First-principles data

crystal	symmetry	case	functional	result
Hf2TaS3Te3	Cm	2D form, 2 layers	HSE06+D3(BJ)	theoretical bandgap energy 0.00 eV
SrAuIn	Pnma	(010) surface, 7.1 Å film	DFT (PBEsol)	DOS near EF (about ±0.2 eV) 0.815 states/eV per atom
W4Ag	I4/m	-	r2SCAN meta-GGA	DOS near EF (about ±0.4 eV) 0.746 states/eV per atom
double perovskite Sr2ScSbO6	P21/c	(0 1 0)-oriented surface, 5.7 Å film	r2SCAN+rVV10	theoretical bandgap energy 3.04 eV